formula & case & functional & remark & monolayer formation energy per molecule from the uncoated substrate and the vapor (negative values favorable) [eV] \\
\hline
alpha-phase Al$_{2}$O$_{3}$ with a clean exposed (1$\bar{1}$02) plane & ordered monolayer of the sulfonic acid C10H5F17O3S (R-SO3H → RSO3* + H*, R = 1H,1H,2H,2H-perfluorodecyl, H* on a surface anion), 2.74 molecules per nm², 2 per cell & r2SCAN+rVV10 on rev-vdW-DF2 geometries & not checked against measurements & -4.47 \\
bare Mo(110) & ordered monolayer of the carboxylic acid C12H22O2 (R-COOH → RCOO* + ½ H2, R = undec-10-enyl), 3.58 molecules per nm², 1 per cell & BEEF-vdW on rev-vdW-DF2 geometries & not checked against measurements; a carboxylate has bent over, and binds through its carbon too & -2.41 \\
bare hexagonal La2O3(0001) & ordered monolayer of the thiol C12H26S (R-SH → RS* + H*, R = dodecyl, H* on a surface anion), 4.99 molecules per nm², 2 per cell & BEEF-vdW on rev-vdW-DF2 geometries & not checked against measurements; includes a rearrangement of the surface & -0.73 \\
bare Al(111) & ordered monolayer of the phosphonic acid C8H19O3P (R-PO(OH)2 → RPO3* + H2, R = octyl), 4.84 molecules per nm², 1 per cell & optB88-vdW on rev-vdW-DF2 geometries & not checked against measurements; a thicker slab binds a little more weakly; the molecules pull a cation off the surface, and may etch it & -5.19 \\